RPBE predicts that hcp elemental iron has a near-Fermi-level density of states (DOS, window half-width ≈ 0.2 eV) of 1.325 states/eV per atom and a mean Fermi velocity ⟨vF⟩ of 3.446 10⁵ m/s.
RPBE predicts that Zr2TaMoC4 (space group C2/m) (+3% (100) biaxial strain) has a near-Fermi-level density of states (DOS, window half-width ≈ 0.2 eV) of 0.395 states/eV per atom.
PBEsol gives Ag2Cl3 (space group R-3c) (on the lattice of Ag2Br3) a near-Fermi-level density of states (DOS, window half-width ≈ 0.2 eV) of 1.246 states/eV per atom.
PBEsol gives CoSe (cobalt monoselenide) (space group Fm-3m) (at p = 3 GPa) a near-Fermi-level density of states (DOS, window half-width ≈ 0.2 eV) of 1.196 states/eV per atom, a mean Fermi velocity ⟨vF⟩ of 4.167 10⁵ m/s and a H − H(P63/mmc) of 268.3 meV/atom.
PBE+D3 gives LiHgB2C2 (space group P-3m1) a near-Fermi-level density of states (DOS, window half-width ≈ 0.2 eV) of 0.231 states/eV per atom.
PBEsol predicts that Re3B (space group Cmcm) (at p = 6 GPa) has a near-Fermi-level density of states (DOS, window half-width ≈ 0.2 eV) of 0.547 states/eV per atom.
LAK predicts that YNiC2 (space group Amm2) (-3% biaxial strain in the (001) plane, other dimensions held) has a near-Fermi-level density of states (DOS, window half-width ≈ 0.2 eV) of 0.286 states/eV per atom, a mean Fermi velocity ⟨vF⟩ of 3.816 10⁵ m/s, a ΔE vs. the undeformed cell of 27.58 meV/atom and an avg. in-plane stress (+ = tension) of -12.68 GPa.
PBE gives TaW6 (space group C2/m) (-3.6% (001) biaxial strain) (remark: doubtful: the k-mesh, or the interpolation on it, may be too coarse) a near-Fermi-level density of states (DOS, window half-width ≈ 0.2 eV) of 0.405 states/eV per atom.
PBE gives TiW2 (space group I4/mmm) a near-Fermi-level density of states (DOS, window half-width ≈ 0.2 eV) of 0.940 states/eV per atom and a mean Fermi velocity ⟨vF⟩ of 4.443 10⁵ m/s.
PBEsol predicts that tetragonal tungsten silicide (-2.25% [100] uniaxial strain, lateral dimensions fixed) has a near-Fermi-level density of states (DOS, window half-width ≈ 0.2 eV) of 0.099 states/eV per atom.
r²SCAN predicts that SrRuO3 (monostrontium ruthenate) (space group I4/mcm) has a near-Fermi-level density of states (DOS, window half-width ≈ 0.2 eV) of 0.270 states/eV per atom, a spin polarization around the Fermi energy of -79.80 % and a maximum local spin moment of 1.475 μ_B. In experiments on SrRuO3 (perovskite, Pnma), the ordered moment is 1.4 μB (for Ru, neutron diffraction).
PBE predicts that CuIn4 (space group I4/mmm) has a near-Fermi-level density of states (DOS, window half-width ≈ 0.2 eV) of 0.403 states/eV per atom.
LDA gives Ni5Au3 (space group I4/mmm) ((110) biaxial strain, ε∥ = -3%, ε⊥ = 0) a near-Fermi-level density of states (DOS, window half-width ≈ 0.2 eV) of 1.510 states/eV per atom, a spin polarization around the Fermi energy of -63.59 % and a maximum local spin moment of 0.476 μ_B.
r²SCAN predicts that tetra-auricupride (AuCu) has a near-Fermi-level density of states (DOS, window half-width ≈ 0.2 eV) of 0.277 states/eV per atom.
PBEsol gives TaRu (space group P4/mmm) (+3.6% uniaxial strain along [100]) a near-Fermi-level density of states (DOS, window half-width ≈ 0.2 eV) of 1.046 states/eV per atom, a mean Fermi velocity ⟨vF⟩ of 4.514 10⁵ m/s, a ΔE vs. the undeformed cell of 13.08 meV/atom and a σ (uniaxial, tension positive) of 6.274 GPa.
r²SCAN predicts that Sn2CSi5 (space group P-42m) has a near-Fermi-level density of states (DOS, window half-width ≈ 0.2 eV) of 0.185 states/eV per atom.
PBEsol predicts that Sc2V2GeSi (space group P4mm) (+2% uniaxial strain along [100], other dimensions held) has a near-Fermi-level density of states (DOS, window half-width ≈ 0.2 eV) of 0.995 states/eV per atom, a spin polarization around the Fermi energy of 4.60 % and a maximum local spin moment of 0.149 μ_B.
r2SCAN+SOC gives WGeSi (space group C2/m) (remark: doubtful) a near-Fermi-level density of states (DOS, window half-width ≈ 0.2 eV) of 0.115 states/eV per atom.
PBE predicts that a 2D slab of Zr2WVSe8 (remark: doubtful: the average over energy may be far from the value at the Fermi level itself, and can even change the other way) has a near-Fermi-level density of states (DOS, window half-width ≈ 0.2 eV) of 0.590 states/eV per atom.
optB88-vdW gives Au2Ge (space group P63/mmc) (on the lattice of Au2In) a near-Fermi-level density of states (DOS, window half-width ≈ 0.2 eV) of 0.302 states/eV per atom.
LDA gives HfPdSe2Te2 (space group Pm) a near-Fermi-level density of states (DOS, window half-width ≈ 0.2 eV) of 0.335 states/eV per atom.
SCAN predicts that ordered Hf0.8Ti0.2C (space group R-3m) has a near-Fermi-level density of states (DOS, window half-width ≈ 0.2 eV) of 0.129 states/eV per atom.
LDA predicts that RuCo3Si4 (space group R3) has a near-Fermi-level density of states (DOS, window half-width ≈ 0.2 eV) of 0.733 states/eV per atom, a spin polarization around the Fermi energy of -8.24 % and a maximum local spin moment of 0.091 μ_B.
LDA predicts that CuZnO2 (space group Pmma) has a near-Fermi-level density of states (DOS, window half-width ≈ 0.2 eV) of 0.349 states/eV per atom.
SCAN gives Ba2RuTaO6 (space group P4/mmm) (+1% (001) biaxial strain) a near-Fermi-level density of states (DOS, window half-width ≈ 0.2 eV) of 0.464 states/eV per atom and a maximum local spin moment of 0.000 μ_B.
PBEsol predicts that TiVO4 (space group Cmmm) (+0.5% uniaxial strain along [001]) has a near-Fermi-level density of states (DOS, window half-width ≈ 0.2 eV) of 0.478 states/eV per atom, a spin polarization around the Fermi energy of 98.13 %, a maximum local spin moment of 0.737 μ_B, a ΔE vs. the undeformed cell of 0.315 meV/atom and a σ (uniaxial, tension positive) of 1.936 GPa.
r²SCAN gives HfZrCN (space group P3m1) a near-Fermi-level density of states (DOS, window half-width ≈ 0.2 eV) of 0.286 states/eV per atom and a mean Fermi velocity ⟨vF⟩ of 5.551 10⁵ m/s.
PBE+D3(BJ) predicts that ReSeTe (space group P-6m2) has a near-Fermi-level density of states (DOS, window half-width ≈ 0.2 eV) of 0.874 states/eV per atom, a spin polarization around the Fermi energy of 11.28 % and a maximum local spin moment of 0.463 μ_B.
LDA gives rutile NbO2 (space group P42/mnm) a near-Fermi-level density of states (DOS, window half-width ≈ 0.2 eV) of 0.494 states/eV per atom.
WC predicts that ordered Ta0.5Nb0.5Si0.75Ge0.25 (space group Pm) has a near-Fermi-level density of states (DOS, window half-width ≈ 0.2 eV) of 0.403 states/eV per atom.
PBEsol predicts that AlB2-type ThAl2 ([0001] axis strained uniaxially by +1.2%) has a near-Fermi-level density of states (DOS, window half-width ≈ 0.2 eV) of 0.230 states/eV per atom, a mean Fermi velocity ⟨vF⟩ of 4.272 10⁵ m/s, a ΔE vs. the undeformed cell of 0.628 meV/atom and a σ (uniaxial, tension positive) of 0.724 GPa.
r2SCAN+SOC predicts that ordered Hf0.75Zr0.25C (space group P4/mmm) has a near-Fermi-level density of states (DOS, window half-width ≈ 0.2 eV) of 0.119 states/eV per atom.